intermetallic LaRhNiGa2 [P4/nmm, No. 129] by HSE06 (remark: doubtful: it includes the strain energy of another functional's geometry) => formation energy -0.8 eV/atom
intermetallic Nb6Mo5Pt [Immm, No. 71] by LDA (remark: doubtful: it includes the strain energy of another functional's geometry) => formation energy -0.2 eV/atom
rhodium boride (Rh2B) [Pnma, No. 62] by SG4 (remark: doubtful: it includes the strain energy of another functional's geometry) => formation energy -0.2 eV/atom
intermetallic RhPt2Zn [R-3m, No. 166] by MACE-MPA-0 (machine-learned potential) => formation energy -0.2 eV/atom
intermetallic PdRh4Pt3Ag4 [Cm, No. 8] by HSE06 => formation energy 0.1 eV/atom
Hf3RhAu2Al3 [P-62m] by vdW-DF-cx (remark: doubtful: it includes the strain energy of another functional's geometry) => formation energy -0.7 eV/atom
Ag3NaS2Se2Zr [Cmm2, No. 35] by HSE06 => formation energy -0.9 eV/atom
gallium aluminum arsenide (Ga2AlAs3) [C2, No. 5] by vdW-DF3-opt2 (remark: doubtful: it includes the strain energy of another functional's geometry) => formation energy -0.4 eV/atom
CGe3Pb5Sn [R3m, No. 160] by r2SCAN+rVV10 => formation energy 0.5 eV/atom
AsBaBiCaCd [Cmc21, No. 36] by PET-OMAD-S (machine-learned potential) => formation energy -0.9 eV/atom
chromium rhodium nitride (Cr2RhN) [R3m, No. 160] by r²SCAN => formation energy -0.2 eV/atom
strontium vanadium nitride (Sr2VN3) [C2/c, No. 15] by r2SCAN+D3(BJ)-ATM (remark: doubtful: it includes the strain energy of another functional's geometry) => formation energy -1.4 eV/atom
magnesium copper phosphide (MgCuP) [P-62m, No. 189] by BEEF-vdW (remark: doubtful: it includes the strain energy of another functional's geometry) => formation energy -0.4 eV/atom
PtNiCu2Al6 [Cm] by MS0 (remark: doubtful: it includes the strain energy of another functional's geometry) => formation energy -0.6 eV/atom
molybdenum zinc nitride (Mo3Zn2N) [P4132, No. 213] by GAM => formation energy 0.0 eV/atom
Sn3GeS4Se2Te2 [Cm] by rev-vdW-DF2 => formation energy -0.3 eV/atom
calcium magnesium nitride (CaMgN12) [F222, No. 22] by WC => formation energy -0.2 eV/atom
intermetallic Nb2CoAl3 [P63/mmc, No. 194] by PBEsol => formation energy -0.5 eV/atom
cesium potassium nickel chloride (CsKNiCl5) [Imm2, No. 44] by r2SCAN+rVV10 => formation energy -1.6 eV/atom
intermetallic CaIrSn [P-62m, No. 189] by r2SCAN+SOC => formation energy -0.6 eV/atom
intermetallic Mg3Ta2TiOs6 [Cmmm, No. 65] by MS0 => formation energy -0.1 eV/atom
MgS2Se4Zn5 [Cm, No. 8] by PBEsol => formation energy -0.8 eV/atom
tantalum niobium phosphide (TaNb3P8) [P1, No. 1] by r²SCAN => formation energy -0.8 eV/atom
intermetallic MgZnIn [P-6m2, No. 187] by HSE06 (remark: doubtful: it includes the strain energy of another functional's geometry) => formation energy 0.0 eV/atom
strontium palladium oxide (SrPdO3) [Cmcm, No. 63] by MACE-MPA-0 (machine-learned potential) => formation energy -1.5 eV/atom
Ge6PbSe6SnTe2 [Pm, No. 6] by WC (remark: doubtful: it includes the strain energy of another functional's geometry) => formation energy -0.3 eV/atom
AsBaFHg [P4/nmm, No. 129] by PBEsol+D3(BJ) => formation energy -2.0 eV/atom
sodium silver gallium telluride (NaAgGa2Te4) [I-42m, No. 121] by r²SCAN => formation energy -0.5 eV/atom
K2NiF4-type potassium tetrafluorozincate by HSE06 => formation energy -2.7 eV/atom
Ge2Pd6S [P-62m, No. 189] by r²SCAN => formation energy -0.4 eV/atom
intermetallic SnAu [Pm-3m, No. 221] by MS0 (remark: doubtful: it includes the strain energy of another functional's geometry) => formation energy 0.0 eV/atom [experiment: SnAu (nickel arsenide structure, P63/mmc): formation enthalpy -31 kJ/mol]
breyite (CaSiO3) [P-1] by BLYP (remark: doubtful: it includes the strain energy of another functional's geometry) => formation energy -3.1 eV/atom [experiment: formation enthalpy -1635.7 kJ/mol (β, 298 K)]